{"compound": "TiS (11-20) surface", "space_group": "P-6m2, hexagonal", "system": "11.3 Å thin film", "method": "DFT (PBEsol)", "surface energy [J/m²]": 2.0}
{"compound": "W2Cr5", "space_group": "C2/m", "system": "(110) surface, 12.0 Å film", "method": "SevenNet-0 (machine-learned potential)", "surface energy [J/m²]": 3.3}
{"compound": "RbCsSe (100) surface", "space_group": "P4/nmm, tetragonal", "system": "11.5 Å thin film", "method": "PET-OMAD-S+D3(BJ) (machine-learned potential)", "surface energy [J/m²]": 0.4}
{"compound": "NbTiSi4 (110) surface", "space_group": "F222, orthorhombic", "system": "6.2 Å thin film", "method": "MACE-MPA-0 (machine-learned potential)", "surface energy [J/m²]": 2.3}